First-principles data

Within r²SCAN+SOC, the Ti_Hf defect (6-fold site) in Ti2Ni-type RhHf2 (1 in every 16 substituted) is found to have a density of states within about 0.4 eV of the Fermi energy of 0.843 states/eV per atom.